HSE run on Ac2SeTeCl2 (space group P-3m1) finished: cell volume per atom = 29.4 Å^3/atom